## ordered GeSe0.75S0.25 (P-1, no. 2), germanium-site iridium (Ir_Ge), ordered alloy, Wyckoff position 2i with 1 S and 2 Se neighbors at an average distance of 2.53 Å
DFT-HSE06 results
remark: a charge may not be stable
ZPL of the conduction-band-to-defect transition (initial charge state +1): 0.78 eV
relaxation energy for electron capture in charge state +1: 0.31 eV
⟨ħω⟩ (e⁻ capture, initial q = +1): 22 meV
Huang–Rhys factor (lower bound) for electron capture in the +1 charge state: 14.2
classical barrier for nonradiative electron capture in the +1 charge state: 0.18 eV
emission maximum assuming radiative electron capture by a center of charge +1: 0.48 eV